{"formula": "shorted MIM capacitor with a wurtzite Al0.67Sc0.33N(0001) dielectric and Mo(110) electrodes", "case": "8 cation planes thick, ordered alloy with zigzag chains of the rarer cation, bcc Mo strained to fit the film, abrupt single-domain model, with 1/3 H added for each outermost cation at its top interface, polarized toward the top interface, at the interface that the polarization points toward", "xc": "r2SCAN+rVV10", "remark": "not checked against measurements", "signed distance from the film's outermost cation plane to its outermost nitrogen atom (outward positive) [angstrom]": -0.38}